Calculated properties

[DFT-PBE] Ta3N5 (space group Cmcm), +0.8% biaxial strain in the (001) plane: strain energy = 2.407 meV per atom, average in-plane stress (σxx + σyy)/2 (tensile > 0) = 3.832 GPa
[DFT-r2SCAN] AlH3 (space group R-3c), -1.6% biaxial strain in the (0001) plane: strain energy = 1.222 meV per atom, average in-plane stress (σxx + σyy)/2 (tensile > 0) = -1.198 GPa
[DFT-PBEsol] alpha-tungstia (space group P4/nmm), ε_biax = -1.5% in the (100) plane, all other strains zero: strain energy = 8.944 meV per atom, average in-plane stress (σxx + σyy)/2 (tensile > 0) = -6.681 GPa
[PET-OMAD-S+D3(BJ) (machine-learned potential)] BiAgO2 (space group Pmc2_1), ε_biax = +2% in the (001) plane, all other strains zero (remark: doubtful: it relaxed to a cell whose proportions differ from the given one's by over 8%): strain energy = 7.370 meV per atom, average in-plane stress (σxx + σyy)/2 (tensile > 0) = 3.847 GPa
[vdW-DF-cx] BST 50/50 (space group Pmm2), uniaxially strained by +0.75% along [100]: strain energy = 0.562 meV per atom, σ (uniaxial, tension positive) = 1.964 GPa
[DFT-PBE] diamond (carbon), uniaxially strained by -3% along [001], zero transverse strain: strain energy = 17.87 meV per atom, σ (uniaxial, tension positive) = -32.82 GPa
[PET-OMat-S+D3(BJ) (machine-learned potential)] Al5ScN6 (space group C2/m), uniaxially strained by +2% along [010], zero transverse strain: strain energy = 5.635 meV per atom, σ (uniaxial, tension positive) = 10.08 GPa
[PET-OMat-S (machine-learned potential)] TiZr5N6 (space group C2/m), uniaxially strained by +4.5% along [001], zero transverse strain: strain energy = 27.28 meV per atom, σ (uniaxial, tension positive) = 15.86 GPa